First-principles data

We ran HSE06 on r2SCAN geometries on an O atom (bonded to 3 In and 1 Zn at 1.96 to 2.34 Å) in a-InGaZnO₄ cooled at a rate of 270 × 10¹² K/s (defect-free quenched configuration #1) (remark: such values missed their lab check; a learned potential made the glass) and found that its ¹⁷O QCC (C_Q) is -3.63 MHz.